Simulation summary

Task: estimate the DD-RSH-CAM result for Sn$_2$H$_2$Cl$_4$ in No. 14 (1 GPa).
Answer: theoretical bandgap energy 5.53 eV

Task: estimate the MS2 result for CdGeAl2O5 in P3m1 (remark: doubtful: it includes the strain energy of another functional's geometry).
Answer: ΔH$_f$ -1.84 eV per atom